When an unsupported 6-cation-layer slab model of the rutile (P42/mnm) TiO2 (110) surface (2×1 cell, bare, doped with 2 Y for Ti and 1 O vacancy per 38 Å² cell, dopants in the outermost cation layer) is calculated with LDA on r2SCAN+rVV10 geometries (remark: the same calculation in r2SCAN+rVV10 missed its lab check; includes a lasting rearrangement of the host), the Y segregation energy relative to the slab centre (negative if favourable) is -0.490 eV per Y.